Crystal, Space group, Case, Functional, Atomic RMSD from ideal lattice sites [Å], "Largest principal strain against the perfect crystal at equal volume (in any cell, uncertain by up to 2 points) [%]"
orthorhombic Si2Ti, Fddd, "B randomly substituted for Si, defect-to-lattice-site ratio 2.9:100, corresponding to 4% of the silicon positions", PBEsol, 0.09, 0.2